First-principles data

Task: estimate the HSE06 on r2SCAN geometries result for an O atom (bonded to 1 In, 2 Ga and 1 Zn; 2.82 Å from the defect) at interstitial H (charge -1; as H on metal; nearest metals Ga at 1.6 Å, Zn at 2.5 Å, Zn at 2.8 Å, Ga at 3.1 Å and Ga at 3.2 Å) in non-crystalline InGaZnO₄ formed by cooling at 270 kelvin per picosecond (remark: such values missed their lab check; a learned potential made the glass; usually not the lowest form at this charge).
Answer: ¹⁷O quadrupole coupling constant (C_Q) -1.77 MHz